Q: What does r2SCAN+rVV10 give for an O atom (in C9H17HfN2O3; bonded to O and C; accepting an H bond from O) of the adsorbed product of the step O-Hf(C5H5)(NMe2)2* + O3 → O-Hf(C5H5)(NMe2)(NMeCH2-OOOH)* (earlier: HfCp(NMe2)3 binds at O-H and loses NMe2 as HNMe2) on α-cristobalite SiO2(101) with 4.9 single silanols per nm² (coverage 0.61 per nm²) (remark: the product may have lower forms)?
A: The bond length O-O is 1.43 Å, the bond length O-C is 1.47 Å, the hydrogen-bond length from H to its acceptor (accepted from O) is 1.87 Å and the height above the adsorbate-free surface's top heavy atom is 1.6 Å.

Task: estimate the r²SCAN result for an oxygen self-interstitial in bixbyite indium(III) oxide (C1-symmetric defect with net charge +1).
Answer: bond length O-O (at the defect) 1.360 Å and net spin moment 1 μB

Q: What does RPBE at r2SCAN's lattice give for a pair made of a hafnium-on-aluminum substitution and an oxygen self-interstitial in alpha-aluminum oxide (C1-symmetric defect with net charge +1)?
A: The bond length O-O (at the defect) is 1.431 Å.

Task: estimate the r2SCAN+rVV10 result for an O atom (in C2H5O3Zn; bonded to O and C) of the adsorbed product of the step O-ZnEt* + O3 → O-Zn(CH2CH2-OOOH)* (earlier: ZnEt2 binds at O-H and loses Et as C2H6) on hydroxylated wurtzite ZnO(0001) with a bridging OH density of 5.6 × 10¹⁴ cm⁻² (θ = 0.92 nm⁻²) (remark: the slab has an unscreened polarization field; the product may have lower forms).
Answer: bond length O-O 1.42 Å, bond length O-C 1.46 Å and height above the adsorbate-free surface's top heavy atom 1.4 Å

Q: What does r²SCAN give for a pair made of a tin-on-indium substitution and an oxygen self-interstitial in IGZO (InGaZnO₄) [P2/m] (row-ordered Ga/Zn, charge state +1, C1 symmetry) (remark: the structure may be metastable in r2SCAN)?
A: The bond length O-O (at the defect) is 1.441 Å and the net spin moment is 0 μB.

Task: estimate the r2SCAN+rVV10 result for an O atom (bonded to O, and to Ir of the surface) of intact adsorbed O2 on p(2×2)-O/Ir(111) (0.25 ML, fcc hollow) (θ = 0.98 nm⁻²).
Answer: bond length O-O 1.42 Å, bond length O-Ir (to the surface) 1.99 Å and height above the adsorbate-free surface's top heavy atom 0.7 Å

Q: What does r2SCAN+rVV10 give for an O atom (bonded to O and 3 Mg of the surface) of adsorbed atomic O on fluorinated MgO(111), with 13.1 bridging F per nm² (θ = 1.09 nm⁻²) (remark: a bond of the surface opens)?
A: The bond length O-O (to the surface) is 1.42 Å, the bond length O-Mg (to the surface) is 1.93 Å and the height above the adsorbate-free surface's top heavy atom is -1.3 Å.

Task: estimate the r2SCAN+rVV10 result for a surface O atom (bonded to O and 3 Hf; 2.2 Å below the adsorbate-free surface's top heavy atom) beside reacted F2 (split into 2 × F (on Hf)) on pristine monoclinic HfO₂(1̄11) (θ = 0.76 nm⁻²) (remark: other products may be lower).
Answer: bond length O-O 1.47 Å, shortest bond length O-Hf 2.19 Å and longest bond length O-Hf 2.31 Å